Calculated properties

| formula | system | theory | remark | mean cation Bader charge in cation plane 7 [e] | mean cation Bader charge in cation plane 8 [e] |
|---|---|---|---|---|---|
| wurtzite AlN(0001) film sandwiched between two Pt(111) electrodes under short-circuit boundary conditions | 8 cation planes thick, fcc Pt strained to fit the film, single domain, with 1/3 F added for each outermost cation at its top interface, polarized away from the top interface, planes counted from the interface that the polarization points away from | r2SCAN+rVV10 | not checked against measurements; an interface reacted | 2.40 | 2.36 |
| wurtzite Al0.67Sc0.33N(0001) film sandwiched between two Pt(111) electrodes under short-circuit boundary conditions | 8 cation planes thick, ordered alloy with zigzag chains of the rarer cation, fcc Pt strained to fit the film, abrupt single-domain model, polarized from bottom to top, with one added N atom in the layer of cation plane 6 from the bottom, one per 55 Å², neutral cell, planes counted from the interface that the polarization points away from | r2SCAN+rVV10 | not checked against measurements | 2.23 | 2.19 |
| a shorted capacitor of wurtzite ZnO (0001) between Re(0001) electrodes | 8 cation planes thick, hcp Re strained to fit the film, single domain, planes counted from the interface that the polarization points away from | r2SCAN+rVV10 | not checked against measurements; an interface reacted | 1.26 | 1.01 |
| wurtzite Al0.67Sc0.33N(0001) film sandwiched between two Mo(110) electrodes under short-circuit boundary conditions | 8 cation planes thick, ordered alloy with zigzag chains of the rarer cation, bcc Mo strained to fit the film, abrupt single-domain model, with Ru in place of the metal of the electrode's first plane at its top interface, polarized away from the top interface, planes counted from the interface that the polarization points away from | r2SCAN+rVV10 | not checked against measurements; an electrode reconstructed | 2.22 | 2.04 |
| shorted FeCAP made of (001)-oriented Pca21 Hf0.5Zr0.5O2 and (100)-oriented, oxygen-terminated IrO2 electrodes | 8 cation planes thick, ordered alloy, rutile IrO2 strained to fit the film, abrupt single-domain model, polarization counted from cubic fluorite, with 1/2 O removed for each outermost cation at its top interface, polarized away from the top interface, planes counted from the interface that the polarization points away from | r2SCAN+rVV10 | not checked against measurements | 2.66 | 2.62 |